Computed values

According to PET-OMAD-S (machine-learned potential), the (110) face of cubic MoNb in #221 (13.6 Å film) has a surface energy σ of 2.70 J m⁻².